First-principles data

calcium fluorovanadate in P-1 by r2SCAN with spin–orbit coupling => valence spin splitting 0.00 meV, valence spin splitting coefficient α 0.00 eV Å, conduction spin splitting 0.00 meV, conduction spin splitting coefficient α 0.00 eV Å
BaGeO3 in P212121 by r2SCAN with spin–orbit coupling => valence spin splitting 4 meV, conduction spin splitting 0.00 meV
Na<sub>2</sub>AgInBr<sub>6</sub> in R3 by r2SCAN with spin–orbit coupling => valence spin splitting 23 meV, conduction spin splitting 0.00 meV
CaPt(BO<sub>3</sub>)<sub>2</sub> in R-3 by r2SCAN with spin–orbit coupling => valence spin splitting 0.00 meV, valence spin splitting coefficient α 0.00 eV Å, conduction spin splitting 0.00 meV, conduction spin splitting coefficient α 0.00 eV Å
LiSn2IBr4 in C2/m by r2SCAN with spin–orbit coupling => valence spin splitting 0.00 meV, valence spin splitting coefficient α 0.00 eV Å, conduction spin splitting 0.00 meV, conduction spin splitting coefficient α 0.00 eV Å
Cs<sub>2</sub>NbOCl<sub>5</sub> in I4mm by r2SCAN with spin–orbit coupling => valence spin splitting 0.00 meV, conduction spin splitting 0.00 meV
SrZnAsCl in R-3m by r2SCAN with spin–orbit coupling => valence spin splitting 0.00 meV, valence spin splitting coefficient α 0.00 eV Å, conduction spin splitting 0.00 meV, conduction spin splitting coefficient α 0.00 eV Å
FeRuP4 in P2/m by r2SCAN with spin–orbit coupling => valence spin splitting 0.00 meV, valence spin splitting coefficient α 0.00 eV Å, conduction spin splitting 0.00 meV, conduction spin splitting coefficient α 0.00 eV Å